Calculated properties

When the (311) L12 InPt<sub>3</sub> surface (No. 221) (t<sub>film</sub> = 6.0 Å) is calculated with HSE, the density of states within about 0.2 eV of the Fermi level is 0.484 states/eV per atom. When CaScAu4 (P4/mmm) is calculated with HISS, the density of states within about 0.2 eV of the Fermi level is 0.382 states/eV per atom. When the (001) surface of ZrPdIn2 (Cmcm) (10.4 Å film) is calculated with r2SCAN+rVV10, the density of states within about 0.2 eV of the Fermi level is 0.586 states/eV per atom. When the (001) surface of Ti2NiAs (P21/m) (13.1 Å film) is calculated with r²SCAN, the density of states within about 0.2 eV of the Fermi level is 0.980 states/eV per atom. We ran r²SCAN on the (10-11) AgPt<sub>2</sub> surface (No. 164) (t<sub>film</sub> = 13.6 Å) and found that its density of states within about 0.2 eV of the Fermi level is 0.948 states/eV per atom. When the (010) O<sub>2</sub>Rb surface (No. 15) (t<sub>film</sub> = 4.5 Å) is calculated with TASK, the density of states within about 0.2 eV of the Fermi level is 1.732 states/eV per atom. When Au<sub>3</sub>In<sub>5</sub>Sn (No. 44) is calculated with r2SCAN+SOC, the density of states within about 0.2 eV of the Fermi level is 0.321 states/eV per atom. When the (110) surface of NiCuAl2 (P4/mmm) (4.1 Å film) is calculated with LDA (VWN), the density of states within about 0.2 eV of the Fermi level is 0.330 states/eV per atom. When the (100) surface of Hf2PdSi2 (Immm) (5.7 Å film) is calculated with r2SCAN+SOC, the density of states within about 0.2 eV of the Fermi level is 0.597 states/eV per atom. When the (010) InPt<sub>2</sub>Sn<sub>3</sub>Sr<sub>2</sub> surface (No. 8) (t<sub>film</sub> = 11.1 Å) is calculated with MGGAC, the density of states within about 0.2 eV of the Fermi level is 0.394 states/eV per atom. We ran HSE on the (100) AlCuPd<sub>2</sub> surface (No. 139) (t<sub>film</sub> = 12.0 Å) (remark: doubtful) and found that its density of states within about 0.2 eV of the Fermi level is 0.237 states/eV per atom. When the (010) In<sub>2</sub>Ni surface (No. 70) (t<sub>film</sub> = 11.7 Å) is calculated with HSE12, the density of states within about 0.2 eV of the Fermi level is 0.313 states/eV per atom.